Q: What does r2SCAN+SOC give for electrons in Cs3AlGe2O7 in C2/c?
A: The Seebeck coefficient at 900 K (doping 1e+18 per cm³) is -527 μV/K, the Seebeck coefficient at 900 K (doping 1e+19 per cm³) is -331 μV/K and the Seebeck coefficient at 900 K (doping 1e+20 per cm³) is -150 μV/K.

Task: estimate the r2SCAN+U result for CoMn4O8 in C2/m.
Answer: rms displacement at 298 K (Co, a) 0.054 Å, rms displacement at 298 K (Co, b) 0.053 Å, rms displacement at 298 K (Co, c) 0.067 Å, rms displacement at 298 K (Mn, a) 0.069 Å, rms displacement at 298 K (Mn, b) 0.066 Å and rms displacement at 298 K (Mn, c) 0.076 Å

Q: What does r2SCAN+rVV10 give for Ag2CdGeTe3Se in Cm (remark: without LO-TO splitting)?
A: The highest zone-center phonon frequency is 245 cm-1.

Q: What does r2SCAN+rVV10 give for FeIn2S4 in I-42m (at 600 K)?
A: The median free path (heat carriers) is 42 nm, the median speed (heat carriers) is 2.3 km/s and the median lifetime (heat carriers) is 16 ps.

Q: What does r2SCAN+rVV10 give for Ba2CaGa2P4 in C2/m?
A: The mean on site force constant (Ba) is 62 N/m, the mean on site force constant (Ca) is 88 N/m, the mean on site force constant (Ga) is 127 N/m and the mean on site force constant (P) is 112 N/m.

Q: What does DFT (r2SCAN) give for Zn2GaPN4 in I-4 (at 300 K)?
A: The lattice thermal conductivity is 44 W/(m K), the isotopically pure lattice thermal conductivity is 47 W/(m K), the lattice thermal conductivity in 100 nm grains is 13 W/(m K), the lattice thermal diffusivity is 17 mm²/s, the isochoric heat capacity is 2.61 MJ/(m³ K) and the heat capacity weighted anharmonic linewidth percent of frequency is 0.75.

Q: What does r2SCAN+SOC give for n-type carriers in Ba5BiSbO2 in P4/mmm (remark: The undoped crystal's own electrons and holes change the coefficient by 10 μV/K or more up to 10¹⁸ per cm³ at 600 K and up to 10¹⁹ at 900 K, and the second set's often at heavier doping and lower temperature too. Those values hang on the gap, and on giving electrons and holes the same relaxation time. r2SCAN usually makes a gap too narrow. HSE06 gives these bands a gap of 0.52 eV)?
A: The highest power factor over relaxation time (300 K) is 2.5 ×10¹⁰ W/(m K² s), the highest power factor over relaxation time (600 K) is 6.7 ×10¹⁰ W/(m K² s) and the highest power factor over relaxation time (900 K) is 12 ×10¹⁰ W/(m K² s).

Task: estimate the DFT (r2SCAN) result for ZnIn2TeSe3 in P1.
Answer: powder d 45.6 pm/V, largest d with pump and harmonic polarised alike 74.3 pm/V and Miller ratio 0.174 pm/V